DFT results

With r²SCAN, we obtain for ScAgAu4 [C2/m] a wavelength of the dip in reflectivity of 440 nm and a reflectivity at the bottom of the spectral dip of 39 %.